DFT results

Crystal  Theory  Remark  ΔE‡ for passage through the sheet from the most stable site [eV]
single Pt adatom on suspended monolayer 1H (trigonal prismatic) MoS2 with one Mo site occupied by Re  rev-vdW-DF2 on r2SCAN+rVV10 geometries  not checked against measurements; the top is a crossing of two electronic states; a lower state that displaces an atom of the sheet isn't counted  3.87